Compound, Space group, System, Theory, Remark, Result
CoFe3N4, P-43m, -, DFT-PBEsol, doubtful: two programs disagree under PBEsol, n(589 nm) 2.412; imaginary refractive index (589 nm) 4.218; imaginary refractive index (193 nm) 1.385
Ga6As3P2Sb, Cm, +3% [001] uniaxial strain, LC-ωPBE, doubtful, n(589 nm) 2.648; imaginary refractive index (589 nm) 0.000
IrMo, Pnma, -, DFT-PBEsol, doubtful: two programs disagree under PBEsol, n(589 nm) 4.634; imaginary refractive index (589 nm) 3.796; imaginary refractive index (193 nm) 2.915
PbPd5Sb, P4/mmm, -, DFT-PBEsol, doubtful, n(589 nm) 2.266